Simulation summary

PBE+D3(BJ) gives Al2AsSb [P-4m2, #115] a computed band gap of 0.71 eV.

LDA predicts that ReMoS2Te2 [P3m1, #156] has a computed band gap of 0.00 eV.

HSE gives Sn2CdS3 [P-3m1] a computed band gap of 0.64 eV.

GGA-PBE predicts that SnSiO4 [Cmmm] has a computed band gap of 1.83 eV.

HSE06@PBE gives InGa5N6 [Cm, #8] a computed band gap of 2.43 eV.

HSE06@PBE predicts that zinc-blende InP [F-43m] (-1% biaxial strain in the (001) plane) has a computed band gap of 1.10 eV. In experiments on unstrained InP (F-43m), the band gap is 1.29 eV (298 K).

HSE06@PBE predicts that orthorhombic ZnSiN2 (+1% biaxial strain in the (010) plane) has a computed band gap of 4.56 eV.

GLLB-SC predicts that InAlPAs [R3m] (+4.5% shear strain between [1-100] and [0001]) has a computed band gap of 1.46 eV.